Simulation summary

Ga2MgSiN4 (I-42m, #121) by r2SCAN -> electron DOS effective mass 0.28 m₀, CB effective density of states at 300 K 3.7e+18 cm^-3, energy distance from the lowest conduction band to the next 0.56 eV, hole mass 1.2 m₀, DOS effective mass m*_DOS (holes) 1.9 m₀, effective valence band density of states (300 K) 6.6e+19 cm^-3
MgC20N2F28 (P-1) by r²SCAN+rVV10 -> electron DOS effective mass 1.2 m₀, CB effective density of states at 300 K 3.2e+19 cm^-3, energy distance from the lowest conduction band to the next 0.35 eV, DOS effective mass m*_DOS (holes) 16 m₀, effective valence band density of states (300 K) 1.6e+21 cm^-3, E(VB) − E(VB−1) 0.11 eV
C4H10K2O12P4Zn2 (P-1, #2) by r²SCAN+rVV10 -> electron DOS effective mass 0.72 m₀, CB effective density of states at 300 K 1.5e+19 cm^-3, energy distance from the lowest conduction band to the next 0.80 eV, hole mass 11 m₀, DOS effective mass m*_DOS (holes) 7.2 m₀, effective valence band density of states (300 K) 4.9e+20 cm^-3
Sn2HgBr6 (C2/m, #12) by r²SCAN+rVV10 -> electron DOS effective mass 1.3 m₀, CB effective density of states at 300 K 3.8e+19 cm^-3, energy distance from the lowest conduction band to the next 1.02 eV, hole mass 1.1 m₀, DOS effective mass m*_DOS (holes) 1.1 m₀, effective valence band density of states (300 K) 2.9e+19 cm^-3
CdHg2Cs3Cl9 (P-3m1, #164) by r²SCAN+rVV10 -> electron DOS effective mass 0.20 m₀, CB effective density of states at 300 K 2.2e+18 cm^-3, energy distance from the lowest conduction band to the next 3.23 eV, hole mass 0.64 m₀, DOS effective mass m*_DOS (holes) 4.0 m₀, effective valence band density of states (300 K) 2e+20 cm^-3
Pb2Cs2O3 (I2_13, #199) by r²SCAN+rVV10 -> electron DOS effective mass 1.3 m₀, CB effective density of states at 300 K 3.7e+19 cm^-3, energy distance from the lowest conduction band to the next 0.00 eV, hole mass 0.43 m₀, DOS effective mass m*_DOS (holes) 0.40 m₀, effective valence band density of states (300 K) 6.3e+18 cm^-3
CNS3BrAsF6 (P-1, #2) by r²SCAN+rVV10 -> electron DOS effective mass 9.7 m₀, CB effective density of states at 300 K 7.6e+20 cm^-3, energy distance from the lowest conduction band to the next 1.42 eV, hole mass 9.9 m₀, DOS effective mass m*_DOS (holes) 9.1 m₀, effective valence band density of states (300 K) 6.9e+20 cm^-3
silicon(IV) oxide (SiO2) (I4/mmm, #139) by r2SCAN -> electron DOS effective mass 0.63 m₀, CB effective density of states at 300 K 1.2e+19 cm^-3, energy distance from the lowest conduction band to the next 1.45 eV, hole mass 3.2 m₀, DOS effective mass m*_DOS (holes) 6.8 m₀, effective valence band density of states (300 K) 4.5e+20 cm^-3